Calculated properties

1. reaction MoCp(CO)2(NO)* → Mo(CO)2(NO)* + (Cp)* on Mo(110) precovered with 6.8 O per nm², periodic surface cell of 1.75 square nanometres: harmonic transition-state theory on rev-vdW-DF2 (remark: this method missed its lab check on clean surfaces' barriers; an adsorbed state may be short-lived; DFT didn't follow the whole path; the saddle is mainly another motion than the bond's breaking; may be too fast, as any rise to the separated fragments isn't counted) log10 k<sub>f</sub>(200 °C) in s⁻¹ -22.2, log10 k<sub>f</sub>(300 °C) in s⁻¹ -15.9, log10 k<sub>f</sub>(400 °C) in s⁻¹ -11.5